Calculated properties

MgZnSe2 (Pmn21), Mg monovacancy by HSE06 (remark: further charges may be stable) => transition level above valence band (+2/0) 0.77 eV, transition level below conduction band (+2/0) 2.21 eV, transition level above valence band (0/-1) 1.00 eV, transition level below conduction band (0/-1) 1.98 eV, transition level above valence band (-1/-2) 1.11 eV, transition level below conduction band (-1/-2) 1.87 eV
SrMg2N2 (P-3m1), native Mg interstitial by HSE06 (remark: further charges may be stable) => transition level above valence band (+2/+1) 2.86 eV, transition level below conduction band (+2/+1) 0.05 eV, transition level above valence band (+1/0) 2.90 eV, transition level below conduction band (+1/0) 0.01 eV
RbBSe3 (P21/c), substitutional Cl on the Se site, 4e (0.04, 0.69, 0.86) by r²SCAN+rVV10 with HSE06 band edges => transition level above valence band (0/-1) 1.35 eV, transition level below conduction band (0/-1) 1.15 eV
A-lanthana, substitutional Au on the La site by r²SCAN with HSE06 band edges (remark: further charges may be stable) => transition level above valence band (-2/-4) 4.17 eV, transition level below conduction band (-2/-4) 1.11 eV
aluminum nitride, C–Zr complex (C_{N}–Zr_{Al}) by HSE06 (remark: at or just beyond a band edge in HSE06) => transition level above valence band (-1/-2) 5.86 eV, transition level below conduction band (-1/-2) -0.26 eV
m-zirconium dioxide, Si–F complex (Si_{Zr}–F_{i}) by r2SCAN (remark: Si_Zr–F_i(+1) can rearrange into a lower defect; the host may rearrange around Si_Zr–F_i(0); Si_Zr–F_i can rearrange into a lower defect; the host may rearrange around Si_Zr–F_i(+1)) => transition level above valence band (+1/0) -0.43 eV
Ba6Sc2Al4O15 (P2/c), Al on Sc's site by HSE06 (remark: further charges may be stable) => transition level above valence band (+2/+1) 0.54 eV, transition level below conduction band (+2/+1) 4.84 eV, transition level above valence band (+1/0) 0.81 eV, transition level below conduction band (+1/0) 4.56 eV, transition level above valence band (0/-2) 5.05 eV, transition level below conduction band (0/-2) 0.32 eV
beta-Ga2O3 (C2/m), Cl on O's site next to Hf on Ga's site by HSE06 (remark: the host may rearrange around Cl_O–Hf_Ga(0); at or just beyond a band edge in HSE06) => transition level above valence band (+2/0) 4.45 eV, transition level below conduction band (+2/0) -0.27 eV
CaZn2As2 (P-3m1), substitutional Li on the Zn site by r²SCAN with HSE06 band edges => transition level above valence band (0/-1) 0.01 eV, transition level below conduction band (0/-1) 1.27 eV
beta-silicon nitride, C–Hf complex (C_{N}–Hf_{Si}) by PBE0 => transition level above valence band (+1/0) 1.63 eV, transition level above valence band (0/-1) 2.18 eV
potassium uranate (I4/mmm), interstitial H by DD-RSH-CAM => transition level above valence band (+1/0) 3.00 eV, transition level below conduction band (+1/0) 3.22 eV
Cu2ZnGeTe3S (Cm), substitutional N on the S site by HSE06 => transition level above valence band (0/-1) 0.05 eV, transition level below conduction band (0/-1) 0.44 eV
2H-tungsten disulfide, interstitial H by r²SCAN+rVV10 with HSE06 band edges => transition level above valence band (+1/0) 0.98 eV, transition level below conduction band (+1/0) 0.60 eV, transition level above valence band (0/-1) 1.18 eV, transition level below conduction band (0/-1) 0.40 eV
Cu6Zn3Sn3Se4S8 (Cm), substitutional Mg on the Cu site, 4b (0.34, 0.24, 0.67) by HSE06 => transition level above valence band (+1/0) 0.92 eV, transition level below conduction band (+1/0) 0.01 eV
ScInS2 (R-3m), Sn on In's site by HSE06 => transition level above valence band (+1/-3) 0.59 eV, transition level below conduction band (+1/-3) 0.24 eV
HZO (P-4m2), native Hf interstitial by r²SCAN with HSE06 band edges (remark: further charges may be stable) => transition level above valence band (+4/+2) 3.66 eV, transition level below conduction band (+4/+2) 2.30 eV, transition level above valence band (+2/+1) 4.51 eV, transition level below conduction band (+2/+1) 1.45 eV, transition level above valence band (+1/0) 4.51 eV, transition level below conduction band (+1/0) 1.45 eV